* MoO₂ (molybdenum(IV) oxide), 2D slab: HSE06 hybrid DFT calculated band gap 1.65 eV